formula  system  functional  remark  result
gaseous InF3(NHMe2)  name: (dimethylamine)trifluoroindium  binary-encounter-Bethe (BEB) theory on G0W0 levels//ωB97X-D3(BJ)  not checked against measurements  total electron-impact ionization cross section at 15 eV 0.616 Å²; total electron-impact ionization cross section at 20 eV 3.34 Å²; total electron-impact ionization cross section at 30 eV 8.08 Å²; total electron-impact ionization cross section at 50 eV 13.1 Å²; total electron-impact ionization cross section at 70 eV 14.9 Å²; total electron-impact ionization cross section at 100 eV 15.4 Å²
gaseous CoF4  name: cobalt tetrafluoride  binary-encounter-Bethe (BEB) theory on G0W0 levels//ωB97X-D3(BJ)  not checked against measurements  total electron-impact ionization cross section at 15 eV 0.00774 Å²; total electron-impact ionization cross section at 20 eV 0.986 Å²; total electron-impact ionization cross section at 30 eV 3.30 Å²; total electron-impact ionization cross section at 50 eV 5.91 Å²; total electron-impact ionization cross section at 70 eV 7.10 Å²; total electron-impact ionization cross section at 100 eV 7.77 Å²
gaseous SO2Cl2  name: sulfuryl chloride  binary-encounter-Bethe (BEB) theory on Hartree-Fock orbitals with an ωB97M-V threshold  not checked against measurements  total electron-impact ionization cross section at 15 eV 0.376 Å²
gaseous ZrFCl3  name: trichlorofluorozirconium  binary-encounter-Bethe (BEB) theory on G0W0 levels//ωB97X-D3(BJ)  not checked against measurements  total electron-impact ionization cross section at 15 eV 1.50 Å²; total electron-impact ionization cross section at 20 eV 5.11 Å²; total electron-impact ionization cross section at 30 eV 9.91 Å²; total electron-impact ionization cross section at 50 eV 13.8 Å²; total electron-impact ionization cross section at 70 eV 14.7 Å²; total electron-impact ionization cross section at 100 eV 14.4 Å²
gaseous NbF4Cl  name: chlorotetrafluoroniobium  binary-encounter-Bethe (BEB) theory on G0W0 levels//ωB97X-D3(BJ)  not checked against measurements  total electron-impact ionization cross section at 15 eV 0.259 Å²; total electron-impact ionization cross section at 20 eV 2.19 Å²; total electron-impact ionization cross section at 30 eV 5.77 Å²; total electron-impact ionization cross section at 50 eV 9.40 Å²; total electron-impact ionization cross section at 70 eV 10.8 Å²; total electron-impact ionization cross section at 100 eV 11.4 Å²
gaseous Ge(OH)4  name: tetrahydroxygermane  binary-encounter-Bethe (BEB) theory on G0W0 levels//ωB97X-D3(BJ)  not checked against measurements  total electron-impact ionization cross section at 15 eV 0.717 Å²; total electron-impact ionization cross section at 20 eV 2.71 Å²; total electron-impact ionization cross section at 30 eV 6.04 Å²; total electron-impact ionization cross section at 50 eV 9.31 Å²; total electron-impact ionization cross section at 70 eV 10.4 Å²; total electron-impact ionization cross section at 100 eV 10.6 Å²
gaseous ZrF3Cl  name: chlorotrifluorozirconium  binary-encounter-Bethe (BEB) theory on G0W0 levels//ωB97X-D3(BJ)  not checked against measurements  total electron-impact ionization cross section at 15 eV 0.497 Å²; total electron-impact ionization cross section at 20 eV 2.49 Å²; total electron-impact ionization cross section at 30 eV 5.71 Å²; total electron-impact ionization cross section at 50 eV 8.83 Å²; total electron-impact ionization cross section at 70 eV 9.97 Å²; total electron-impact ionization cross section at 100 eV 10.3 Å²